## ordered Mg0.5Hg0.5SO4 in C2/m, No. 12
r2SCAN meta-GGA results
electron effective mass along a direction 13° from [101]: 0.76 m₀
electron effective mass along [010]: 0.93 m₀
electron effective mass along a direction 21° from [10−1]: 1.2 m₀

## YTiBO5 in C2/c
r2SCAN meta-GGA results
effective mass of electrons at an angle of 9° to the crystallographic c axis: 0.72 m₀
effective mass of conduction electrons along a direction inclined 9° to the reciprocal lattice vector a*: 5.0 m₀
electron effective mass along [010]: 5.1 m₀

## K3PaO4 in P2/c
r2SCAN meta-GGA results
effective mass of electrons at an angle of 2° to the crystallographic c axis: 5.4 m₀
effective mass of conduction electrons along a direction inclined 2° to the reciprocal lattice vector a*: 17 m₀
electron effective mass along [010]: 46 m₀

## AgHgSe in C2/m
r2SCAN+rVV10 results
electron effective mass along a direction 17° from [10−1]: 0.13 m₀
electron effective mass along [010]: 0.64 m₀
effective electron mass m*e (∥ [101]): 1.8 m₀

## Ba3ThF10 in Cmcm, No. 63
r2SCAN meta-GGA results
effective electron mass in the c direction: 1.9 m₀
electron effective mass along [010]: 2.2 m₀
electron effective mass along a: 3.1 m₀

## RbPaV2O8 in P-3m1, No. 164
r2SCAN meta-GGA results
effective mass of conduction electrons within the a–b plane: 1.5 m₀
effective electron mass in the c direction: 17 m₀

## BaMnSn2Br8 in P-1, No. 2
r2SCAN+U+rVV10 results
electron effective mass along a direction 10° from [1−1−1]: 0.66 m₀
electron effective mass along a direction 22° from [111]: 1.4 m₀
electron effective mass along a direction 12° from [01−1]: 6.3 m₀

## HgC4N2H4Br2 in Imma, No. 74
r2SCAN+rVV10 results
electron effective mass along a: 1.6 m₀
electron effective mass along [010]: 2.9 m₀
effective electron mass in the c direction: 10 m₀

## EuGa2I6 in R3, No. 146
r2SCAN+rVV10 results
effective mass of conduction electrons within the a–b plane: 0.89 m₀

## vanadium(IV) carbonate in P21/c, No. 14
r2SCAN+U results
effective mass of conduction electrons along a direction inclined 25° to the reciprocal lattice vector a*: 1.9 m₀
electron effective mass along a direction 6° from [10−1]: 3.1 m₀
electron effective mass along [010]: 4.5 m₀

## stannous sulfide in Cmcm, No. 63
r2SCAN+rVV10 results
electron effective mass along a: 0.35 m₀
electron effective mass along [010]: 0.35 m₀
effective electron mass in the c direction: 0.88 m₀
experiment: SnS (Pnma): electron mass = 0.45 m_e (density-of-states, approximate)

## C14H14O3 in P-1, No. 2
r2SCAN+rVV10 results
conduction-band effective mass at 6° from the a axis: 5.1 m₀
effective mass of electrons at an angle of 8° to the normal of the ab plane: 13 m₀

## RbFeNpN3 in P-1, No. 2
r2SCAN meta-GGA results
conduction-band effective mass at 6° from the a axis: 1.6 m₀
electron effective mass along a direction 8° from [01−1]: 5.1 m₀
electron effective mass along a direction 11° from [011]: 37 m₀

## manganese selenophosphate in C2/m, No. 12
r2SCAN+rVV10 results
conduction-band effective mass at 4° from the a axis: 0.67 m₀
electron effective mass along [010]: 0.73 m₀
effective mass of electrons at an angle of 4° to the normal of the ab plane: 6.8 m₀

## KNaPdF6 in P312, No. 149
r2SCAN meta-GGA results
effective mass of conduction electrons within the a–b plane: 25 m₀
effective electron mass in the c direction: 16 m₀

## nitryl fluoride in P21/c, No. 14
r2SCAN+rVV10 results
electron effective mass along [010]: 3.1 m₀
electron effective mass along a: 3.9 m₀